Computed values

crystal, space group, case, theory, remark, result
orthorhombic Ti4Ni2P3, Amm2, "neutral Ti vacancy (site 2 of 3), 36-atom cell, from the pure elements", OFR2, doubtful: it includes the strain energy of another functional's geometry, formation energy 2.02 eV
tetragonal ordered In0.25Al0.75As, P-4m2, "Ge dopant on an As site (site 1 of 5), 12.5% Ge", PBEsol, -, calculated ε(lowest unoccupied) − ε(highest occupied) 0.000 eV
tetragonal CaAg2SnS4(100) surface, I-42m, 15.3 Å film, optB88-vdW, -, calculated minimum vertical band gap 1.353 eV
orthorhombic sodium aurate, Cmcm, "neutral O self-interstitial, 48-atom cell, from the pure elements", r2SCAN, -, formation energy 0.93 eV
rhombohedral LaAg2Zn(11-20) surface, R-3m, 6.9 Å film, r2SCAN, -, average distance from each atom to its closest neighbor 2.806 Å; film thickness t from the outermost nuclear positions 4.614 Å; shortest nearest-neighbor distance 2.673 Å
tetragonal MoCoGa, I4mm, -, PET-OMat-S (machine-learned potential), -, enthalpy of formation -0.12 eV per atom
orthorhombic Ta2Nb10Sn3As, Pmmm, "Sb dopant on a Sn site (next to 12 Nb), 1 in 6", r2SCAN, -, ΔE_sub -0.55 eV
monoclinic ordered MoSe0.5Te1.5, Pm, "nanosheet, 2 layers", LDA, -, density of states N(E) averaged over approximately E_F ± 0.2 eV 0.278 states/eV per atom
tetragonal MnFeNi6, P4/mmm, "Co dopant on a Ni site (site 5 of 5), 4.17% Co", PBEsol, -, cell length a 3.491 Å; c 14.05 Å; average distance from the dopant site to its 12 nearest neighbors 2.467 Å; relative change in volume per atom -0.152 %
orthorhombic CaZnO2, Pnma, -, HSE06, -, enthalpy of formation -2.22 eV per atom
monoclinic ordered Mg0.75Zn0.25Pt, C2/m, "In dopant on a Zn site, 1 in 4", SCAN+rVV10, doubtful: it includes the strain energy of another functional's geometry, ΔE_sub 0.08 eV
orthorhombic WMoS2Se2, Pmc21, "nanosheet, 1 layer", LDA, -, ionisation energy 5.75 eV
monoclinic La6PtSe5, C2/m, "Zr dopant on a La site (site 1 of 2), 1 in 18", PET-OMAD-S (machine-learned potential), -, ΔE_sub 1.47 eV
TiTaWRu, P4mm, "Mn substituting for Ti, 1 in 8", r2SCAN, -, cell length a 3.145 Å; c 6.333 Å; average distance from the dopant site to its 8 nearest neighbors 2.711 Å; relative change in volume per atom -0.450 %
monoclinic Ba2OFAt, C2/m, "neutral Ba vacancy (5-fold site), 30-atom cell", HLE17, doubtful, total spin magnetic moment of the cell 0.000 Bohr magnetons; largest on-site spin moment 0.719 Bohr magnetons
cubic LiCu2Si(110) surface, Fm-3m, 8.0 Å film, PBEsol, -, surface energy σ 1.19 J/m^2
tetragonal copper cadmium germanium sulfide, I-42m, -, PBEsol, -, minimum optical phonon frequency ω_min at the Γ point (imaginary modes negative) 58.15 cm^-1
trigonal Ni7Ag2, P-31m, "neutral Ni vacancy (next to 6 Ag and 6 Ni), 27-atom cell", BEEF-vdW, doubtful, total spin magnetic moment of the cell 11.25 Bohr magnetons
trigonal ordered CdS0.5Te0.5, P3m1, -, HSE06, -, calculated largest E_g near the Fermi energy 0.851 eV; calculated ε(lowest unoccupied) − ε(highest occupied) 0.851 eV
TaMo3S7Te, P3m1, "neutral Mo vacancy (site 3 of 3), 36-atom cell, from the pure elements", r2SCAN+rVV10, -, formation energy 6.80 eV
Ba4GeBr4, C2/m, -, PBEsol, -, calculated largest E_g near the Fermi energy 0.254 eV; calculated ε(lowest unoccupied) − ε(highest occupied) 0.254 eV
tetragonal CdZn4S3Se2(100) surface, I-4m2, 7.8 Å film, HSE06, -, electron affinity (EA) 3.47 eV
hexagonal Sc8Te(10-10) surface, P-62m, 7.2 Å film, r2SCAN+SOC, doubtful: it includes the strain energy of another functional's geometry, surface energy σ 1.41 J/m^2
MnW3Fe2B4, Amm2, -, TM, -, net magnetization 0.56 Bohr magnetons per atom
rhombohedral FePtPdNi(11-20) surface, R3m, 4.0 Å film, EAM (force field), -, surface energy σ 2.31 J/m^2
TbGa2, P6/mmm, "(11-20) surface, 4.2 Å film", PBEsol, doubtful, density of states N(E) averaged over approximately E_F ± 0.2 eV 3.139 states/eV per atom
B3 aluminium antimonide, -, "Li dopant on an Al site, 1 in 27", HLE16, -, largest on-site spin moment 0.168 Bohr magnetons
hexagonal Mg3ZnAl3, P63/m, -, HSE06, doubtful, density of states N(E) averaged over approximately E_F ± 0.4 eV 0.326 states/eV per atom
cubic NaLi2Sb, Fm-3m, "neutral Sb vacancy, 32-atom cell", MS0, doubtful: the cell isn't fully relaxed, total spin magnetic moment of the cell 0.854 Bohr magnetons; largest on-site spin moment 0.013 Bohr magnetons
orthorhombic ordered Hf0.25Ti0.75O2, Immm, "F dopant on an O site (site 2 of 3), 1 in 32", optB88-vdW, doubtful: it includes the strain energy of another functional's geometry, ΔE_sub -0.39 eV
hexagonal Mg14NbGa, P-6m2, -, AM05, -, density of states N(E) averaged over approximately E_F ± 0.4 eV 0.471 states/eV per atom
monoclinic Nb6C5, C2/m, "Bi substituting for Nb (site 2 of 2), 1 in 18", r2SCAN+SOC, doubtful: it includes the strain energy of another functional's geometry, ΔE_sub 7.31 eV